Calculated properties

1. second transition state in the aqueous oxidation of the Si-H bond of Si-H on the dimer of a nine-atom cage cut from Si(100) and capped with H (a cluster model of silicon) by ClO⁻, 3 further explicit waters, etchant at 1 mol/L, multistep oxidation; at this point: H-O forms, Si-H breaks and O-Cl breaks: ωB97M-V/SMD//B3LYP-D4 Si-H Wiberg bond order (bond to the leaving group) 0.64, intrinsic atomic orbital charge on the central Si 0.41 e, intrinsic atomic orbital charge on the leaving H -0.09 e